Simulation summary

PBEsol predicts that Zr$_{4}$W (#87) has a mean atomic volume of 21 Å^3/atom. r2SCAN predicts that Li6NCl3 (P-3m1) has a formation energy of -1.5 eV atom⁻¹. r2SCAN gives Na$_{3}$Sr$_{3}$Zn$_{3}$Bi$_{2}$As (#44) (remark: doubtful) a CBM effective mass of 0.23 m0. PBEsol predicts that AlPS$_{3}$Se (#1) has a lowest zone-centre optic mode frequency (negative when imaginary) of 76.13 1/cm, a one-third of the trace of the high-frequency dielectric tensor of 5.876 and a directionally averaged long-wavelength refractive index of 2.424.